Simulation summary

According to PBE+D3(BJ), In2Ga2N3As (P3m1, #156) (at 4 GPa) has a cell volume per atom of 15 Å³/atom.
At the r²SCAN level, SnGe2Si3N8 (C2, #5) (under biaxial strain of -0.8% in the (001) plane) shows a calculated VBM–CBM gap of 2.9 eV.
According to GGA-PBEsol, lanthanum aluminum germanide (I41md, #109) has an E_f of -0.7 eV atom⁻¹.
According to optB88-vdW, W4Se5Te3 (Cm, #8) has a calculated minimum vertical band gap of 0.965 eV.
According to MS2, SnSiGe2O8 (P-1, #2) (under biaxial strain of +0.5% in the (001) plane) has a calculated VBM–CBM gap of 2.2 eV.
According to r²SCAN, Ga2AlN3 (Imm2, #44) (-1% uniaxial deformation along [010]) has a cell volume per atom of 11 Å³/atom.
At the MACE-MPA-0 (machine-learned potential) level, In3GaAl3As7 (R3m, #160) shows a G_VRH of 25.16 GPa, an isotropic Young's modulus in the Voigt–Reuss–Hill (VRH) scheme of 66.37 GPa, an elastic stiffness coefficient c11 of 103.5 GPa, an elastic stiffness coefficient c12 of 43.66 GPa, an elastic stiffness coefficient c13 of 35.34 GPa and an elastic stiffness coefficient c33 of 113.9 GPa.
According to PET-MAD-S 1.6 (machine-learned potential), HgAlW2O8 (C2/c, #15) has a cell volume per atom of 12 Å³/atom.